DFT results

Task: estimate the LDA result for the (010) monoclinic GeLa6S2Te3 surface (#12) (d_slab = 6.4 Å).
Answer: calculated bandgap energy 0.00 eV

Task: estimate the HSEsol result for In2Al3P5 (C2).
Answer: calculated bandgap energy 2.25 eV

Task: estimate the HSE06 result for tetragonal CoGaRuV (#99).
Answer: calculated bandgap energy 0.00 eV

Q: What does vdW-DF2 give for a two-dimensional structure of rhombohedral Bi2CaS4 (#166) (number of layers: 1)?
A: The calculated bandgap energy is 1.57 eV.

Q: What does HSE06 give for the (100) surface of Rh5Ge3 (Pbam) (10.8 Å film)?
A: The calculated bandgap energy is 0.00 eV.
In the lab, bulk Rh5Ge3 (Pbam) shows a band gap of 0 eV (a metal, no gap).

Task: estimate the HSE06 result for trigonal Ag2AlY3 (#164).
Answer: calculated bandgap energy 0.00 eV

Task: estimate the HSE06 result for the (100) orthorhombic MgPb2Se5Sn2 surface (#44) (d_slab = 8.3 Å).
Answer: calculated bandgap energy 1.51 eV

Q: What does r²SCAN+D4 give for the (100) surface of CaMgGa3 (I-4m2) (8.5 Å film)?
A: The calculated bandgap energy is 0.00 eV.

Task: estimate the LDA result for the (100) tetragonal CuSn4 surface (#125) (d_slab = 12.6 Å).
Answer: calculated bandgap energy 0.00 eV

Task: estimate the HSE06+D3(BJ) result for monoclinic Hf2S8SnTi (#12).
Answer: calculated bandgap energy 1.24 eV

Task: estimate the HSE06 result for rhombohedral AuBi6Pd (#148).
Answer: calculated bandgap energy 0.00 eV

Q: What does HSE06 give for the (101) tetragonal Co2Fe3 surface (#123) (d_slab = 11.0 Å)?
A: The calculated bandgap energy is 0.00 eV.

Q: What does EV93 give for orthorhombic Bi2CoHfSc3Zr2 (#38)?
A: The calculated bandgap energy is 0.00 eV.

Q: What does HSE06 give for the (110) tetragonal Ru3Si2Zn surface (#123) (d_slab = 8.2 Å)?
A: The calculated bandgap energy is 0.00 eV.

Task: estimate the HSE06 result for the (110) orthorhombic GeInLa3 surface (#69) (d_slab = 8.7 Å).
Answer: calculated bandgap energy 0.00 eV

Task: estimate the HSE06 result for monoclinic Ga2Po3TeZn (#8).
Answer: calculated bandgap energy 0.48 eV

Task: estimate the HSE03 result for monoclinic Ca2N2Rh2SiSn (#11).
Answer: calculated bandgap energy 0.00 eV

Task: estimate the PBEsol+DMFT result for the (100) tetragonal Rh3Sn surface (#139) (d_slab = 4.0 Å).
Answer: calculated bandgap energy 0.00 eV

Task: estimate the MS-B86bl result for a (100)-oriented film of Ag4Al2La (thickness t ≈ 10 Å (ordered-cell indices)).
Answer: calculated bandgap energy 0.00 eV

Task: estimate the LDA result for the (11-20) rhombohedral CZr3 surface (#166) (d_slab = 9.7 Å).
Answer: calculated bandgap energy 0.00 eV

Task: estimate the HSE06 result for the (110) surface of CsCl-type CsH (Pm-3m) (7.9 Å film) (remark: doubtful: the cell, or its vacuum, may be too small for this result).
Answer: calculated bandgap energy 2.76 eV
Experimentally, CsH (Fm-3m) has a band gap of 4.4 eV (at zero pressure).

Q: What does r²SCAN+SOC give for the (001) monoclinic PtSiY2 surface (#11) (d_slab = 7.3 Å)?
A: The calculated bandgap energy is 0.00 eV.

Task: estimate the HSE06 result for trigonal C2Ga2Nb3V (#156).
Answer: calculated bandgap energy 0.00 eV

Task: estimate the r2SCAN result for the (100) orthorhombic CoGeHf surface (#62) (d_slab = 16.0 Å).
Answer: calculated bandgap energy 0.00 eV